Simulation summary

monoclinic ZrO₂ in P2₁/c, #14, C incorporated on the O sublattice (C(O)), Wyckoff position 4e, coordinated by 3 Zr and 1 O at an average distance of 2.21 Å; HSE06 hybrid DFT; ZPL energy for electron capture by the +4 charge state 2.65 eV; relaxation energy for electron capture in charge state +4 1.11 eV; average phonon energy ⟨ħω⟩ for electron trapping at a defect of charge +4 87 meV; Huang–Rhys factor (lower bound) for electron capture in the +4 charge state 12.7; classical nonradiative multiphonon (NMP) barrier for electron capture in charge state +4 0.53 eV; PL band maximum ħω_max for radiative capture of a CBM electron in charge state +4 1.54 eV
LiNbO3-type LiTaO₃, Al incorporated on the Li sublattice (Al(Li)); DD-RSH-CAM; zero-phonon line energy E_ZPL for capture of a hole by the defect with charge +1 5.91 eV; d_FC (hole capture, initial charge state +1) 0.79 eV; mean phonon energy E_ph for capture of a hole by the +1 charge state 100 meV; HR factor S, lower limit (h⁺ capture, charge state +1) 7.9; ΔE_b (classical, nonradiative hole capture, q = +1) 8.36 eV; emission peak energy for radiative hole capture in charge state +1 5.12 eV